Computed values

According to DD-PBE0, BaBeGeO$_4$ (space group Cm, no. 8) (on the lattice of BaBeSiO4) has a calculated VBM–CBM gap of 7.32 eV. According to SevenNet-0 (machine-learned potential), SrInGeH (space group P3m1, no. 156) has a formation enthalpy of -0.39 eV atom⁻¹. According to GGA-PBEsol, TiTaMoRu$_3$ (space group P3m1, no. 156) has a formation enthalpy of -0.23 eV atom⁻¹. At the GGA-PBEsol level, RbLi2InBr6 (space group R-3) shows a cell volume per atom of 32.1 A^3/atom. According to r²SCAN+D3(BJ), V$_2$S$_5$ (space group P2$_1$/m, no. 11) (+0.5% biaxial strain in the (001) plane) has a cell volume per atom of 20.2 A^3/atom. At the HISS level, CuGaW$_2$O$_6$ (space group R3, no. 146) (+1.6% biaxial strain in the (0001) plane) shows a cell volume per atom of 10.6 A^3/atom. At the WC level, LaScNi$_2$Sn$_2$ (space group P$\bar{3}$m1, no. 164) shows a calculated VBM–CBM gap of 0.00 eV. According to PET-MAD-S 1.6 (machine-learned potential), CsRhTe$_2$ (space group R$\bar{3}$m, no. 166) has a formation enthalpy of -0.72 eV atom⁻¹. At the GW (G₀W₀@HSE06) level, BaCa$_3$BiTe$_2$Br (space group Immm, no. 71) shows a calculated VBM–CBM gap of 1.61 eV. At the PET-OMat-S (machine-learned potential) level, Ba$_2$TiSnS$_6$ (space group R$\bar{3}$, no. 148) shows a formation enthalpy of -1.29 eV atom⁻¹. According to r²SCAN+SOC, LiMoOsAl (space group F$\bar{4}$3m, no. 216) has a cell volume per atom of 13.8 A^3/atom. At the HSE level, VTiWSi$_6$ (space group P2, no. 3) (remark: doubtful: it includes the strain energy of another functional's geometry) shows a formation enthalpy of -0.49 eV atom⁻¹. According to GGA-PBEsol, HfWN2 (space group P-6m2) has a formation enthalpy of -0.89 eV atom⁻¹. At the r²SCAN level, ZrHgS$_2$ (space group R$\bar{3}$m, no. 166) shows a formation enthalpy of -1.33 eV atom⁻¹. According to HSE, TiCuRhGa (space group F$\bar{4}$3m, no. 216) has a cell volume per atom of 13.8 A^3/atom. According to HSE, HgMgSe$_2$ (space group Pmc2$_1$, no. 26) (+1.2% biaxial strain in the (001) plane) (remark: without LO-TO splitting) has a highest optical phonon frequency at Γ of 273 cm^-1. At the r²SCAN level, Ag3NbS2TeSe (space group Cm) shows a total (electronic + ionic) dielectric constant of 5.8. According to PET-OMat-S (machine-learned potential), TaPt2Ag (space group I4/mmm) (remark: without LO-TO splitting) has a highest optical phonon frequency at Γ of 188 cm^-1. At the HSE level, K$_2$PI$_5$ (space group I4mm, no. 107) shows an electron effective mass of 0.48 m_e. At the optPBE-vdW level, Y$_3$FeNi$_2$ (space group P4/mmm, no. 123) shows a DOS near E$_F$ (about ±0.2 eV) of 0.671 states/eV per atom. At the HSE level, LaScPt$_2$Ge$_2$ (space group P$\bar{3}$m1, no. 164) shows a minimum optical phonon frequency ω$_{min}$ at the Γ point (imaginary modes negative) of 55.77 cm^-1. At the WC level, Sn$_2$Te$_5$ (space group C2/m, no. 12) (remark: doubtful: it includes the strain energy of another functional's geometry) shows a formation enthalpy of -0.06 eV atom⁻¹. At the GGA-PBEsol level, PdNiSn$_4$ (space group P4/mmm, no. 123) (on the lattice of PdAuSn4) shows a ρ$_{0λ}$ along c of 14.87 10⁻¹⁶ Ω m². According to PET-OMAD-S (machine-learned potential), NaAlO$_2$ (space group P6$_3$/mmc, no. 194) has a cell volume per atom of 11.2 A^3/atom.